When an ordered monolayer of the thiol C8H18S (R-SH → RS* + ½ H2, R = octyl) on bare Cu(111) (4.55 molecules per nm², 1 per cell) is calculated with BEEF-vdW on rev-vdW-DF2 geometries (remark: not checked against measurements), the bare-substrate work function is 4.97 eV.